First-principles data

HfTiV8Si6 (C2), neutral Hf-on-V antisite, 32-atom cell by HSE06 → average DOS within approximately ±0.4 eV of the Fermi level 0.510 states/eV per atom
Sn₃Nb₁₀Ta₂As (Pmmm), magnesium atom occupying a tin lattice site (next to 10 Nb and 2 Ta), 1 in every 6 substituted by r2SCAN+SOC → average DOS within approximately ±0.4 eV of the Fermi level 0.975 states/eV per atom
AlZnCa (C2/m) by vdW-DF2 → average DOS within approximately ±0.4 eV of the Fermi level 0.498 states/eV per atom
Al₂ZnY₈ (C2/m) by HSE06 → average DOS within approximately ±0.4 eV of the Fermi level 0.769 states/eV per atom
Al₄Au₃MgSr₂ (P-4m2), neutral gold vacancy (4-fold site), cell size N_atoms = 30 by PBEsol → average DOS within approximately ±0.4 eV of the Fermi level 0.508 states/eV per atom
VMo₃Se₈ (P-6m2), neutral molybdenum vacancy (site 2 of 2), cell size N_atoms = 36 by rVV10 → average DOS within approximately ±0.4 eV of the Fermi level 0.441 states/eV per atom, spin polarization ratio near the Fermi energy -8.91 %, maximum site-projected spin moment 0.897 μB
NbTe₅ (Cmcm), neutral niobium self-interstitial, cell size N_atoms = 36 by rev-vdW-DF2 → average DOS within approximately ±0.4 eV of the Fermi level 0.380 states/eV per atom
Al₃RhCu (P3m1) by LDA → average DOS within approximately ±0.4 eV of the Fermi level 0.250 states/eV per atom